DFT results

Compound & Symmetry & Method & Result \\
\hline
LuY$_{15}$O$_{24}$ & C2 & r²SCAN & ∂E$_{g}$/∂p 22.2 meV/GPa; computed volume deformation potential of the band gap a$_{V}$ -3.33 eV; computed volume deformation potential of the minimum direct band gap -3.47 eV; bulk modulus 150 GPa \\
ordered SnTe$_{0.2}$Se$_{0.8}$ & I4 & r2SCAN+rVV10 shifted to the HSE06 gap & real part of the refractive index at 589 nm with the electric field perpendicular to c 5.36; index of refraction for c-polarized light (589 nm) 4.36 \\
BaAgNbS4 & P21/m & r2SCAN+rVV10 & occupation n_4d per Ag atom 9.8; occupied Ag 4d band center relative to the valence band maximum -3.12 eV; occupation n_5p per Ba atom 6.0; occupied Ba 5p band center relative to the valence band maximum -12.60 eV; occupation n_4d per Nb atom 3.9; occupation n_3p per S atom 4.8 \\
Zr3TiIn & Cmcm & r²SCAN & ε″ (interband, 0.5 eV) 78; ε″ (interband, 0.75 eV) 57; ε″ (interband, 1 eV) 43; ε″ (interband, 1.25 eV) 37; ε″ (interband, 1.5 eV) 33; ε″ (interband, 2 eV) 21 \\
TiPd$_{4}$Zn$_{2}$Sn & P4/mmm & r²SCAN & ε″ (interband, 0.5 eV) 38; ε″ (interband, 0.75 eV) 28; ε″ (interband, 1 eV) 23; ε″ (interband, 1.25 eV) 20; ε″ (interband, 1.5 eV) 23; ε″ (interband, 2 eV) 23 \\
Fe2Ga & Pnma & r²SCAN & mean atoms-in-molecules (AIM) charge on Fe 0.05 e; mean atoms-in-molecules (AIM) charge on Ga -0.10 e \\
Ba$_{2}$AuIn & P4/mmm & r²SCAN & plasma energy 3.48 eV; RMS Fermi velocity 4.91 ×10⁵ m/s; product of resistivity and mean free path 22.3 ×10⁻¹⁶ Ω m²; lowest plasma frequency ω$_{p}$ 2.20 eV; largest principal plasma frequency 3.97 eV; ρ$_{0λ}$ along the best axis 17.6 ×10⁻¹⁶ Ω m² \\
C$_{6}$H$_{6}$AgBF$_{4}$N$_{4}$ & Pc & r2SCAN+rVV10 & electron effective mass for density of states calculations 7.0 m0; effective density of states at the conduction band edge at 300 K 4.6e+20 per cm³; ΔE to next CB 0.00 eV; hole mass 2.3 m0; m$_{dh}$* 3.4 m0; valence band effective density of states N$_{v}$ at 300 K 1.6e+20 per cm³ \\
Tl$_{2}$BeSnSe$_{4}$ & I$\bar{4}$ & r2SCAN+rVV10 & occupation n_6s per Tl atom 1.9; occupied Tl 6s band center relative to the valence band maximum -4.48 eV; occupation n_6p per Tl atom 0.9; occupation n_5s per Sn atom 1.3; occupied Sn 5s band center relative to the valence band maximum -7.99 eV; occupation n_5p per Sn atom 2.1 \\
Tl$_{2}$CrCl$_{5}$ & P4/mmm & r2SCAN+U+rVV10 & magnetic moment 0.00 μ_B/atom \\
LaSi$_{2}$ & C2/m & r²SCAN & orbital-resolved DOS at E$_{F}$ for La 5d (eV⁻¹ per La atom) 0.36; orbital-resolved DOS at E$_{F}$ for La 4f (eV⁻¹ per La atom) 0.056; orbital-resolved DOS at E$_{F}$ for Si 3p (eV⁻¹ per Si atom) 0.095 \\
BiMg$_{2}$O$_{2}$(PO$_{4}$) & Cmcm & r²SCAN & single-crystal elastic constant C11 193 GPa; single-crystal elastic constant C12 54.7 GPa; single-crystal elastic constant C13 56.6 GPa; single-crystal elastic constant C22 134 GPa; single-crystal elastic constant C23 41.8 GPa; single-crystal elastic constant C33 277 GPa \\